Simulation summary

1. Al2S2Te (space group I41md): DFT-HSE06 formation energy -1.0 eV per atom
2. ScAgSSe (space group R3m): DFT-r2SCAN formation energy -1.4 eV per atom
3. PbSn3Te2Se2 (space group Cmmm): DFT-r2SCAN formation energy -0.4 eV per atom
4. Ta3TiC2 (space group Pm): SCAN (remark: doubtful: it includes the strain energy of another functional's geometry) formation energy -0.7 eV per atom